Compound; System; Method; Remark; Result
second transition state in the aqueous oxidation of the Ge-Ge bond of GeH(GeH3)F-GeH3 (a cluster model of germanium) by H2O2; "3 further explicit waters, etchant at 1 mol/L, multistep oxidation; at this point: 2 Ge-O bonds form, Ge-Ge breaks and O-O breaks"; ωB97M-V/SMD//B3LYP-D4; -; "Wiberg bond index (WBI) for the Ge-Ge bond to the departing group 0.73; central Ge atomic charge (IAO) 0.72 e; IAO charge on the leaving Ge 0.28 e; forming-bond Ge–O Wiberg index 0.05"
the second transition state in the aqueous cleavage of the Ge-Ge bond of Ge(GeH3)2F-GeH3 (a cluster model of germanium) by HF2⁻; "3 further explicit waters, etchant at 1 mol/L, associative path; at this point: Ge-F forms, Ge-Ge breaks and H transfer"; ωB97M-V/SMD//B3LYP-D4; -; "Wiberg bond index (WBI) for the Ge-Ge bond to the departing group 0.09; central Ge atomic charge (IAO) 0.96 e; IAO charge on the leaving Ge -0.38 e; forming-bond Ge–F Wiberg index 0.05"
first transition state in the aqueous cleavage of the Ge-Ge bond of Ge(SiH3)2(OH)-GeH3 (a cluster model of SiGe) by OH⁻; "3 further explicit waters, etchant at 1 mol/L, associative path; at this point: Ge-O forms and H transfer"; ωB97M-V/SMD//B3LYP-D4; -; "Wiberg bond index (WBI) for the Ge-Ge bond to the departing group 0.97; central Ge atomic charge (IAO) 0.37 e; IAO charge on the leaving Ge 0.28 e; forming-bond Ge–O Wiberg index 0.10"
transition state in the aqueous oxidation of the Ge-Ge bond of Ge(GeH3)2(OH)-GeH3 (a cluster model of germanium) by HO2⁻; "3 further explicit waters, etchant at 1 mol/L, one-step oxidation; at this point: 2 Ge-O bonds form, Ge-Ge breaks, O-O breaks and H transfer"; ωB97M-V/SMD//B3LYP-D4; -; "Wiberg bond index (WBI) for the Ge-Ge bond to the departing group 0.62; central Ge atomic charge (IAO) 0.66 e; IAO charge on the leaving Ge 0.15 e; forming-bond Ge–O Wiberg index 0.56"
second transition state in the aqueous cleavage of the Ge-Ge bond of Ge(OGeH3)3-GeH3 (a cluster model of germanium under its native oxide) by water; "3 further explicit waters, in pure water, associative path; at this point: Ge-Ge breaks"; ωB97M-V/SMD//B3LYP-D4; -; "Wiberg bond index (WBI) for the Ge-Ge bond to the departing group 0.16; central Ge atomic charge (IAO) 1.68 e; IAO charge on the leaving Ge -0.36 e"
second transition state in the aqueous oxidation of the Ge-Ge bond of Ge(GeH3)(OH)2-GeH3 (a cluster model of germanium) by peracetic acid with HF; "3 further explicit waters, etchant at 1 mol/L, its parts already together, multistep oxidation; at this point: 2 Ge-O bonds form, Ge-Ge breaks and O-O breaks"; ωB97M-V/SMD//B3LYP-D4; probably too high, as this functional overestimates saddles with a long O-O bond; "Wiberg bond index (WBI) for the Ge-Ge bond to the departing group 0.66; central Ge atomic charge (IAO) 0.98 e; IAO charge on the leaving Ge 0.36 e; forming-bond Ge–O Wiberg index 0.07"
first transition state in the aqueous cleavage of the Ge-Ge bond of Ge(GeH3)2(OH)-GeH3 (a cluster model of germanium) by HF; "3 further explicit waters, etchant at 1 mol/L, direct path with no adduct; at this point: Ge-F forms, Ge-Ge breaks and 2 H transfers"; ωB97M-V/SMD//B3LYP-D4; -; "Wiberg bond index (WBI) for the Ge-Ge bond to the departing group 0.07; central Ge atomic charge (IAO) 0.93 e; IAO charge on the leaving Ge -0.38 e; forming-bond Ge–F Wiberg index 0.56"
intermediate in the aqueous cleavage of the Ge-Ge bond of Ge(GeH3)(SiH3)(OH)-GeH3 (a cluster model of SiGe) by F⁻; "3 further explicit waters, etchant at 1 mol/L, direct path with no adduct; at this point: with the bond broken and a new group on the center"; ωB97M-V/SMD//B3LYP-D4; -; "Wiberg bond index (WBI) for the Ge-Ge bond to the departing group 0.04; central Ge atomic charge (IAO) 0.91 e; IAO charge on the leaving Ge -0.40 e; Ge–F Wiberg index for the newly created bond 0.55"
first intermediate in the aqueous cleavage of the Ge-Ge bond of Ge(GeH3)(OH)2-GeH3 (a cluster model of germanium) by water (helped by ethylenediamine); "3 further explicit waters, etchant at 1 mol/L, associative path; at this point: adduct"; ωB97M-V/SMD//B3LYP-D4; -; "Wiberg bond index (WBI) for the Ge-Ge bond to the departing group 0.93; central Ge atomic charge (IAO) 0.93 e; IAO charge on the leaving Ge 0.23 e"
solute GeH₂F-GeH₃ in liquid H2O; pre-attack state, target bond denoted by the dash; ωB97M-V/SMD//B3LYP-D4; -; "Wiberg bond index (WBI) for the Ge-Ge bond to the departing group 0.97; central Ge atomic charge (IAO) 0.77 e; IAO charge on the leaving Ge 0.28 e; ε_HOMO -9.987 eV; LUMO level (possibly a diffuse orbital) 1.102 eV"
transition state in the aqueous cleavage of the Ge-Ge bond of GeH(GeH3)(OH)-GeH3 (a cluster model of germanium) by HF; "3 further explicit waters, etchant at 1 mol/L, direct path with no adduct; at this point: Ge-F forms, Ge-Ge breaks and 2 H transfers"; ωB97M-V/SMD//B3LYP-D4; -; "Wiberg bond index (WBI) for the Ge-Ge bond to the departing group 0.04; central Ge atomic charge (IAO) 1.06 e; IAO charge on the leaving Ge -0.36 e; forming-bond Ge–F Wiberg index 0.58"
the first intermediate in the aqueous cleavage of the Ge-Ge bond of Ge(GeH3)(SiH3)(OH)-GeH3 (a cluster model of SiGe) by OH⁻; "3 further explicit waters, etchant at 1 mol/L, associative path; at this point: adduct"; ωB97M-V/SMD//B3LYP-D4; -; "Wiberg bond index (WBI) for the Ge-Ge bond to the departing group 0.96; central Ge atomic charge (IAO) 0.42 e; IAO charge on the leaving Ge 0.26 e"
first transition state in the aqueous oxidation of the Ge-Ge bond of GeH2F-GeH3 (a cluster model of germanium) by HO2⁻; "3 further explicit waters, etchant at 1 mol/L, multistep oxidation; at this point: Ge-O forms and 2 H transfers"; ωB97M-V/SMD//B3LYP-D4; -; "Wiberg bond index (WBI) for the Ge-Ge bond to the departing group 0.97; central Ge atomic charge (IAO) 0.73 e; IAO charge on the leaving Ge 0.26 e; forming-bond Ge–O Wiberg index 0.17"
transition state in the aqueous oxidation of the Ge-Ge bond of GeH3-GeH3 (a cluster model of germanium) by peracetic acid; "3 further explicit waters, etchant at 1 mol/L, one-step oxidation; at this point: 2 Ge-O bonds form, Ge-Ge breaks and O-O breaks"; ωB97M-V/SMD//B3LYP-D4; probably too high, as this functional overestimates saddles with a long O-O bond; "Wiberg bond index (WBI) for the Ge-Ge bond to the departing group 0.69; central Ge atomic charge (IAO) 0.36 e; IAO charge on the leaving Ge 0.39 e; forming-bond Ge–O Wiberg index 0.23"
second transition state in the aqueous oxidation of the Ge-Ge bond of Ge(GeH3)F2-GeH3 (a cluster model of germanium) by H2O2; "3 further explicit waters, etchant at 1 mol/L, multistep oxidation; at this point: Ge-O forms, Ge-Ge breaks and O-O breaks"; ωB97M-V/SMD//B3LYP-D4; -; "Wiberg bond index (WBI) for the Ge-Ge bond to the departing group 0.71; central Ge atomic charge (IAO) 1.07 e; IAO charge on the leaving Ge 0.31 e"